Simulation summary

- isolated Ne⁰–Os⁰ atom pair, lowest state found, repulsive part of V(R), classical collision of moving Ne with stationary Os, lab-frame projectile energy: scalar-relativistic r2SCAN (remark: not checked against measurements) nuclear stopping cross-section ε_n at an incident energy of 111 eV 64.0 eV Å², nuclear stopping cross-section ε_n at an incident energy of 332 eV 115 eV Å², nuclear stopping cross-section ε_n at an incident energy of 1106 eV 202 eV Å², nuclear stopping cross-section ε_n at an incident energy of 3318 eV 303 eV Å²
- SiC [P63mc], 4H polytype, in biaxial tension in (10-10), equal strains in the plane, free along its normal: DFT (r2SCAN) (remark: not checked against measurements; approximate; only a few wavevectors were tested) critical true stress σ_c (elastic instability occurs first) 46.4 GPa, equibiaxial engineering strain at the onset of instability 15.8 %